Simulation summary

| Crystal | Space group | Case | Functional | Mean outward NN displacement Δr around the defect [Å] | Greatest distance moved by any host atom [Å] |
|---|---|---|---|---|---|
| monoclinic In6 Mg6 Sr1 | C2/m | neutral magnesium monovacancy (V(Mg)) (site 2 of 3), simulation box of 26 atoms | r2SCAN | -0.087 | 0.211 |